{"compound": "Nb2O5 in non-crystalline form", "system": "reaction Nb-O + HF → Nb-F + H-O of one molecule with one Nb-O bond, at one 1.79 Å bond picked for a low transition state, with the attacked Nb bonded to 6 O, and the leaving O to 2 Nb at an angle of 144° to the bond, before the molecule comes", "method": "r²SCAN+rVV10", "remark": "a learned potential made the glass", "Bader charge of the attacked Nb [e]": 2.87, "Bader charge of the leaving O [e]": -1.08}